Simulation summary

At the r2SCAN+D3(BJ) level, 1T-hafnium disulphide shows a lattice constant a of 3.620 Å, a lattice constant c of 5.864 Å, a density of 6.054 g/cm³, a mean distance to the nearest neighbour of 2.534 Å and a mean spacing of the layers of 5.864 Å. As measured, it has a = 3.63 Å (1T) and a density of 6 g/cm³ (hexagonal).